Computed values

- RbZnP (No. 194), (11-20) slab, 10.1 Å film: HISS ionization potential 4.10 eV
- CdGaNO (Pca21): SevenNet-l3i5 (machine-learned potential) formation energy from the elements -0.76 eV per atom
- Li<sub>4</sub>CuCl<sub>5</sub> (No. 160), magnesium substitutional on lithium (Mg<sub>Li</sub>) (site 3 of 4), 1 in 16: r2SCAN meta-GGA (remark: doubtful: the moment doesn't fit the electron count, so bands are partly filled on this k-mesh) net spin magnetization integrated over the cell 0.556 μB, largest local magnetic moment (spin contribution) 0.038 μB
- In<sub>4</sub>NAs<sub>3</sub> (No. 4), tin substitutional on indium (Sn<sub>In</sub>) (site 2 of 4), 1 in 16: r2SCAN meta-GGA net spin magnetization integrated over the cell 0.939 μB, largest local magnetic moment (spin contribution) 0.137 μB
- CaAg2GeSi (I4mm), (100) surface, 6.4 Å film: GGA-PBEsol work function φ 4.08 eV
- Ag<sub>3</sub>In (No. 12), lead substitutional on indium (Pb<sub>In</sub>), 1 in 8: HSE06 hybrid DFT DOS within ~0.4 eV of E<sub>F</sub> 0.271 states/eV per atom
- Sr<sub>2</sub>PtZn<sub>3</sub>Ge<sub>4</sub> (No. 115), neutral vacancy on the zinc sublattice (V<sub>Zn</sub>) (5-fold site), 30-atom cell: r2SCAN+SOC DOS within ~0.4 eV of E<sub>F</sub> 0.364 states/eV per atom
- vanadium disilicide (VSi<sub>2</sub>) (No. 153): PBEsol+DMFT max. long-lived d moment (PM state) 0.224 μB, largest instantaneous d-electron local moment 1.833 μB
- Nb<sub>3</sub>TiC<sub>2</sub>Ge<sub>2</sub> (No. 156), (11-20) slab, 6.3 Å film: r2SCAN+SOC work function φ 4.00 eV
- half-Heusler TiNiGe (No. 216): GGA-PBEsol static relative permittivity 27.8
- BeCu<sub>2</sub>Cl<sub>4</sub> (No. 121), neutral native copper interstitial (Cu<sub>i</sub>), 35-atom cell: r2SCAN+D4 computed largest energy gap near the Fermi level 1.034 eV, computed energy gap between occupied and unoccupied states 0.347 eV
- Sc<sub>3</sub>RuAg<sub>2</sub> (No. 123): HSE06 hybrid DFT DOS within ~0.4 eV of E<sub>F</sub> 0.491 states/eV per atom
- W3Mo (P4/nmm), (100) surface, 6.3 Å film: r2SCAN meta-GGA surface energy per unit area 4.08 J/m^2
- HoAu<sub>2</sub> (No. 139), (0 0 1) slab, 9.0 Å film: HSE06 hybrid DFT computed band gap E<sub>g</sub> 0.00 eV
- tungstic oxide (WO<sub>3</sub>) (No. 113), tin substitutional on tungsten (Sn<sub>W</sub>), 1 in 8: r2SCAN meta-GGA (remark: doubtful: the moment doesn't fit the electron count, so bands are partly filled on this k-mesh) net spin magnetization integrated over the cell 1.111 μB, largest local magnetic moment (spin contribution) 0.129 μB
- HfTi<sub>2</sub>NbN<sub>4</sub> (No. 99), carbon substitutional on nitrogen (C<sub>N</sub>) (next to 1 Hf, 4 Nb and 1 Ti), 1 in 16: r2SCAN+SOC DOS within ~0.4 eV of E<sub>F</sub> 0.398 states/eV per atom
- LaIrO<sub>5</sub> (No. 15), nitrogen substitutional on oxygen (N<sub>O</sub>) (site 1 of 3), 10% N: HISS (remark: doubtful: the cell isn't fully relaxed) DOS within ~0.4 eV of E<sub>F</sub> 0.022 states/eV per atom, spin polarization P close to the Fermi level 67.68 %, net spin magnetization integrated over the cell 3 μB, largest local magnetic moment (spin contribution) 0.829 μB
- Ti<sub>2</sub>ZnGe<sub>3</sub>, (110)-oriented film, about 8 Å thick (on the ordered crystal's own axes), with Hf for the outermost Ti: GGA-PBEsol work function φ 4.11 eV
- Au<sub>3</sub>In<sub>2</sub>Sn (No. 11), (0 1 0) slab, 5.8 Å film: HSE06 hybrid DFT computed band gap E<sub>g</sub> 0.00 eV
- W<sub>2</sub>Nb<sub>2</sub>VCr<sub>3</sub>C<sub>6</sub> (No. 6): GGA-PBEsol (remark: doubtful: the cell and its end members may not have kept one structure) mixing energy relative to WNbV<sub>2</sub>C<sub>3</sub> and WNbCr<sub>2</sub>C<sub>3</sub> in the R3m structure -26.24 meV atom⁻¹
- Mg2Sn2GeO8 (C2/m): GGA-PBEsol formation energy from the elements -1.97 eV per atom
- TiNb<sub>2</sub>N<sub>3</sub> (No. 187): HSE06 hybrid DFT DOS within ~0.4 eV of E<sub>F</sub> 0.306 states/eV per atom
- Li<sub>2</sub>CdSiTe<sub>2</sub>Se<sub>2</sub> (No. 5): rev-vdW-DF2 electron effective mass m* 0.17 m_0
- Ag<sub>3</sub>VSSe<sub>3</sub> (No. 160), chlorine substitutional on sulfur (Cl<sub>S</sub>), 1 in 4: DFT-LDA (remark: doubtful: it includes the strain energy of another functional's geometry) substitutional energy 0.33 eV
- ordered In<sub>0.875</sub>Al<sub>0.125</sub>As<sub>0.625</sub>Sb<sub>0.375</sub> (No. 6), phosphorus substitutional on antimony (P<sub>Sb</sub>) (site 1 of 3), 1 in 6: HISS computed largest energy gap near the Fermi level 0.652 eV, computed energy gap between occupied and unoccupied states 0.652 eV
- Cu<sub>2</sub>CdSiS<sub>2</sub>Te<sub>2</sub> (No. 42): r2SCAN+SOC computed largest energy gap near the Fermi level 0.630 eV, computed energy gap between occupied and unoccupied states 0.630 eV
- La3Cu (Pnma), Co substituting for Cu, 25% Co: HSE06 hybrid DFT DOS within ~0.4 eV of E<sub>F</sub> 0.954 states/eV per atom
- Zr2Pt3Se10 (P-3m1), As substituting for Se (site 4 of 5), 1 in 30: rVV10 substitutional energy 1.51 eV
- ordered In<sub>0.75</sub>Al<sub>0.25</sub>Sb (No. 2), neutral vacancy on the antimony sublattice (V<sub>Sb</sub>) (next to 2 Al and 4 In), 32-atom cell: GGA-PBEsol DOS within ~0.4 eV of E<sub>F</sub> 0.497 states/eV per atom
- TiPdNiAl (No. 216), (1 1 0) slab, 6.4 Å film: r2SCAN meta-GGA (remark: doubtful) DOS within ~0.2 eV of E<sub>F</sub> 0.534 states/eV per atom
- FeCo<sub>2</sub>Ni (No. 99): GGA-PBEsol magnetic moment 1.58 μB per atom
- Cs2Rb2OBr2 (I4/mmm): TPSS computed band gap E<sub>g</sub> 1.37 eV